Simulation summary

## AgAsS2O8 (R-3)
DFT-r2SCAN results
minimum S–O interatomic distance: 1.45 angstrom
minimum As–O interatomic distance: 2.14 angstrom
minimum Ag–O interatomic distance: 2.81 angstrom

## MoNiP (molybdenum nickel phosphide) (P-62m)
DFT-r2SCAN results
Fermi-level density of states: 0.79 per eV per atom

## Cs2MgPo2 (Ibam)
r²SCAN+rVV10 results
V_zz at the Cs nucleus: -2.99 ×10²¹ V/m²
cesium electric field gradient (EFG) asymmetry parameter: 0.55
absolute value of eQV_zz/h at the cesium nucleus: 0.248 MHz
Cs NQR frequency ν_NQR (highest line): 0.051 MHz
V_zz at the Mg nucleus: -0.35 ×10²¹ V/m²
magnesium electric field gradient (EFG) asymmetry parameter: 0.50

## NbRhGe (F-43m)
DFT-r2SCAN results
hydrostatic pressure coefficient of the energy gap: -2.5 meV/GPa
computed bandgap volume deformation potential α_V: 0.48 eV
computed a_V (lowest direct gap): 0.33 eV
hydrostatic bulk modulus: 189 GPa

## KGeIO6 (P312)
DFT-r2SCAN results
number of electrons in occupied 3p states per K atom: 6.0
potassium 3p band centre (filled states only, valence band top at zero): -9.93 eV
number of electrons in occupied 4s states per Ge atom: 0.6
germanium 4s band centre (filled states only, valence band top at zero): -7.27 eV
number of electrons in occupied 4p states per Ge atom: 1.0
germanium 4p band centre (filled states only, valence band top at zero): -4.11 eV

## Sr2PtO4 (strontium platinum oxide) (Pbam)
DFT-HSE06 results
computed VBM–CBM gap: 2.5 eV

## intermetallic Sc5Ir4Al (P4/mmm)
DFT-r2SCAN results
ε_1 at 633 nm: -6.8
ε_2 at 633 nm: 17

## Ba3Rh2In4 (C2/m)
DFT-r2SCAN results
11 component of the elastic stiffness tensor in Voigt notation: 42.9 GPa
12 component of the elastic stiffness tensor in Voigt notation: 34.8 GPa
13 component of the elastic stiffness tensor in Voigt notation: 25.5 GPa
22 component of the elastic stiffness tensor in Voigt notation: 73.8 GPa
23 component of the elastic stiffness tensor in Voigt notation: 27.8 GPa
33 component of the elastic stiffness tensor in Voigt notation: 63.9 GPa

## BaZn2Si2 (barium zinc silicide) (I4/mmm)
DFT-r2SCAN results
Im ε_inter at ħω = 0.5 eV: 14
Im ε_inter at ħω = 0.75 eV: 9.8
Im ε_inter at ħω = 1 eV: 9.4
Im ε_inter at ħω = 1.25 eV: 12
Im ε_inter at ħω = 1.5 eV: 17
Im ε_inter at ħω = 2 eV: 21

## Li3YBi2S6 (lithium yttrium bismuth sulfide) (C2/m)
r²SCAN + spin-orbit coupling results
valence-band spin splitting Δ_v: 0.00 meV
α (VB spin splitting): 0.00 eV Å
conduction-band spin splitting: 0.00 meV
spin-splitting coefficient α_CB: 0.00 eV Å

## Hf4CuGe4 (hafnium copper germanide) (C2/m)
DFT-r2SCAN results
N(E_F) with SOC: 0.37 per eV per atom

## Nb4WSi3 (niobium tungsten silicide) (I4/mcm)
DFT-r2SCAN results
Im ε_inter at ħω = 3 eV: 18
Im ε_inter at ħω = 5 eV: 12